{"compound": "a-InGaZnO (In:Ga:Zn = 3:2:1)", "system": "O atom (neighbours Ga at 1.78 Å (which has 4 O), In at 2.12 Å (5 O), In at 2.12 Å (6 O); 2.34 Å from the defect) at interstitial H (charge -1; as H on metal; nearest metals Ga at 1.6 Å, In at 2.3 Å, Zn at 2.7 Å, In at 2.8 Å and In at 3.3 Å)", "method": "HSE06 on r²SCAN geometries", "remark": "such values missed their lab check; a learned potential made the glass; usually not the lowest form at this charge", "electric quadrupole coupling constant C_Q of the O-17 nucleus [MHz]": 5.62, "electric field gradient asymmetry parameter": 0.46}
{"compound": "In₂O₃ in the amorphous phase", "system": "O atom (bonded to 4 In; 2.72 Å from the defect) at interstitial H (charge +1; as a hydroxyl; nearest metals In at 2.5 Å, In at 2.6 Å, In at 2.7 Å, In at 2.8 Å and In at 3.0 Å)", "method": "LAK on r²SCAN geometries", "remark": "such values missed their lab check; a learned potential made the glass; the sign means little, as η is near 1", "electric quadrupole coupling constant C_Q of the O-17 nucleus [MHz]": -0.82}
{"compound": "amorphous In-Zn oxide (In:Zn = 2:1)", "system": "O atom (bonded to 3 In and 1 Zn; 3.72 Å from the defect) at two interstitial H from a split H2 (charge 0; as one H on metal and a hydroxyl; the metals nearest to either H are Zn at 1.8 Å, In at 2.0 Å, Zn at 2.5 Å, In at 2.6 Å and In at 2.6 Å)", "method": "r²SCAN", "remark": "such values missed their lab check; a learned potential made the glass", "electric quadrupole coupling constant C_Q of the O-17 nucleus [MHz]": 2.02, "electric field gradient asymmetry parameter": 0.88}
{"compound": "a-InGaZnO (In:Ga:Zn = 1:1:2)", "system": "O atom (bonded to 2 In, 1 Ga and 1 Zn; to 1 In, 1 Ga and 1 Zn without the defect; 2.98 Å from the defect) at an O vacancy holding one H (charge -1; as H on metal; the missing O was bonded to 1 In, 1 Ga and 2 Zn; nearest metals In at 1.6 Å, Ga at 1.6 Å, Zn at 2.5 Å, Ga at 2.9 Å and Zn at 2.9 Å)", "method": "LAK on r²SCAN geometries", "remark": "such values missed their lab check; a learned potential made the glass; metals trap two of the electrons, and in HSE06 such forms are almost never as stable as charge +1", "electric quadrupole coupling constant C_Q of the O-17 nucleus [MHz]": 1.40}
{"compound": "a-InGaZnO (In:Ga:Zn = 4:1:1)", "system": "O atom (bonded to 2 In and 1 Ga; 3.18 Å from the defect) at an O vacancy (charge 0; the missing O was bonded to 4 In; nearest metals In at 2.0 Å, In at 2.1 Å, In at 2.5 Å, In at 2.7 Å and Ga at 3.4 Å)", "method": "r²SCAN", "remark": "such values missed their lab check; a learned potential made the glass", "electric quadrupole coupling constant C_Q of the O-17 nucleus [MHz]": 5.43, "electric field gradient asymmetry parameter": 0.19}
{"compound": "a-InGaZnO (In:Ga:Zn = 1:3:6)", "system": "O atom (bonded to 1 In, 1 Ga and 1 Zn at 1.82 to 2.12 Å) (the higher in coupling of 2 such), non-defective cell, melt-quench realization 8", "method": "LAK on r²SCAN geometries", "remark": "such values missed their lab check; a learned potential made the glass", "electric quadrupole coupling constant C_Q of the O-17 nucleus [MHz]": 3.73}
{"compound": "amorphous ternary oxide containing indium and gallium in a mole ratio of 1 to 2", "system": "O atom (bonded to 1 In and 2 Ga; 3.44 Å from the defect) at an O vacancy (charge 0; the missing O was bonded to 1 In and 2 Ga; nearest metals Ga at 1.2 Å, In at 2.2 Å, Ga at 2.6 Å, Ga at 2.8 Å and Ga at 3.5 Å)", "method": "LAK on r²SCAN geometries", "remark": "such values missed their lab check; a learned potential made the glass", "electric quadrupole coupling constant C_Q of the O-17 nucleus [MHz]": 4.77}
{"compound": "a-InGaZnO (In:Ga:Zn = 3:1:1)", "system": "O atom (bonded to 4 In; 2.71 Å from the defect) at an O vacancy with one H 2.9 Å away (charge -1; as H on metal; the missing O was bonded to 2 In, 1 Ga and 1 Zn; the metals nearest to the vacant site are Ga at 1.4 Å, In at 2.0 Å, In at 2.2 Å, Zn at 2.4 Å and Ga at 3.2 Å)", "method": "LAK on r²SCAN geometries", "remark": "such values missed their lab check; a learned potential made the glass; the structure isn't a minimum in HSE06; it may ionize in a larger cell; metals trap two of the electrons, and in HSE06 such forms are almost never as stable as charge +1; the sign means little, as η is near 1", "electric quadrupole coupling constant C_Q of the O-17 nucleus [MHz]": -1.75}
{"compound": "amorphous ternary oxide containing indium and zinc in a mole ratio of 1 to 2", "system": "O atom (bonded to 2 In and 1 Zn; to 2 In and 2 Zn without the defect; 3.26 Å from the defect) at an O vacancy holding one H (charge -1; as H on metal; the missing O was bonded to 3 In and 2 Zn; nearest metals In at 1.8 Å, Zn at 2.1 Å, In at 2.3 Å, In at 2.8 Å and Zn at 2.9 Å)", "method": "HSE06 on r²SCAN geometries", "remark": "such values missed their lab check; a learned potential made the glass; it may ionize in a larger cell; metals trap two of the electrons, and in HSE06 such forms are almost never as stable as charge +1", "electric quadrupole coupling constant C_Q of the O-17 nucleus [MHz]": 5.51}
{"compound": "amorphous Ga-Zn oxide (Ga:Zn = 1:1)", "system": "O atom (bonded to 1 Ga and 2 Zn; 2.50 Å from the defect) at an O vacancy (charge 0; the missing O was bonded to 2 Ga and 1 Zn; nearest metals Ga at 1.2 Å, Ga at 1.6 Å, Zn at 2.1 Å, Zn at 2.8 Å and Ga at 3.2 Å)", "method": "LAK on r²SCAN geometries", "remark": "such values missed their lab check; a learned potential made the glass; the sign means little, as η is near 1", "electric quadrupole coupling constant C_Q of the O-17 nucleus [MHz]": 3.80}
{"compound": "amorphous ternary oxide containing indium and gallium in a mole ratio of 2 to 1", "system": "O atom (bonded to 3 In and 1 Ga; 2.93 Å from the defect) at interstitial H (charge -1; as a hydroxyl; nearest metals In at 2.5 Å, In at 2.6 Å, In at 2.7 Å, Ga at 2.8 Å and Ga at 3.1 Å)", "method": "HSE06 on r²SCAN geometries", "remark": "such values missed their lab check; a learned potential made the glass; metals trap two of the electrons, and in HSE06 such forms are almost never as stable as charge +1; includes a lasting rearrangement of the glass", "electric quadrupole coupling constant C_Q of the O-17 nucleus [MHz]": 2.68}
{"compound": "amorphous ternary oxide containing indium and zinc in a mole ratio of 5 to 1", "system": "O atom (bonded to 4 In; 3.28 Å from the defect) at interstitial H (charge +1; as a hydroxyl; nearest metals In at 2.7 Å, Zn at 2.7 Å, In at 2.8 Å, In at 2.9 Å and In at 3.2 Å)", "method": "HSE06 on r²SCAN geometries", "remark": "such values missed their lab check; a learned potential made the glass; includes a lasting rearrangement of the glass", "electric quadrupole coupling constant C_Q of the O-17 nucleus [MHz]": -2.33}
{"compound": "amorphous ternary oxide containing indium and gallium in a mole ratio of 1 to 1", "system": "O atom (bonded to 3 In; 3.28 Å from the defect) at an O vacancy (charge 0; the missing O was bonded to 3 In and 1 Ga; nearest metals Ga at 1.6 Å, In at 2.1 Å, In at 2.3 Å, In at 2.6 Å and In at 3.2 Å)", "method": "HSE06 on r²SCAN geometries", "remark": "such values missed their lab check; a learned potential made the glass; the sign means little, as η is near 1", "electric quadrupole coupling constant C_Q of the O-17 nucleus [MHz]": -4.71}
{"compound": "amorphous ternary oxide containing indium and zinc in a mole ratio of 1 to 5", "system": "O atom (bonded to 5 Zn; to 4 Zn without the defect; 3.93 Å from the defect) at interstitial H (charge +1; as a hydroxyl; nearest metals Zn at 2.2 Å, Zn at 2.3 Å, Zn at 2.4 Å, Zn at 2.5 Å and Zn at 2.6 Å)", "method": "HSE06 on r²SCAN geometries", "remark": "such values missed their lab check; a learned potential made the glass", "electric quadrupole coupling constant C_Q of the O-17 nucleus [MHz]": 3.37}
{"compound": "amorphous ternary oxide containing indium and gallium in a mole ratio of 1 to 5", "system": "O atom (bonded to 1 In and 2 Ga at 1.82 to 2.21 Å) (the highest in coupling of 3 such), non-defective cell, melt-quench realization 6", "method": "LAK on r²SCAN geometries", "remark": "such values missed their lab check; a learned potential made the glass", "electric quadrupole coupling constant C_Q of the O-17 nucleus [MHz]": 5.72}
{"compound": "amorphous ternary oxide containing gallium and zinc in a mole ratio of 1 to 2", "system": "O atom (neighbours Ga at 1.82 Å (which has 4 O), Zn at 1.93 Å (4 O), Zn at 2.10 Å (5 O); 2.74 Å from the defect) at interstitial H (charge -1; as H on metal; nearest metals Zn at 1.6 Å, Zn at 1.7 Å, Zn at 2.9 Å, Zn at 3.1 Å and Ga at 3.2 Å)", "method": "HSE06 on r²SCAN geometries", "remark": "such values missed their lab check; a learned potential made the glass; usually not the lowest form at this charge", "electric quadrupole coupling constant C_Q of the O-17 nucleus [MHz]": 4.88, "electric field gradient asymmetry parameter": 0.37}